Compound, Symmetry, Case, Functional, V/N [Å³ per atom]
Ag2CuAl, P4/mmm, -, EAM (force field), 15.8
tetragonal Cd1 Mg1 Te2, No. 122, -, PBEsol, 33.8
trigonal Cd2 S1 Se2 Te1 Zn2, No. 156, 1 + 1 superlattice, PBEsol, 25.7
monoclinic C1 Hf2 N1, No. 12, -, PET-MAD-S 1.6 (machine-learned potential), 12.1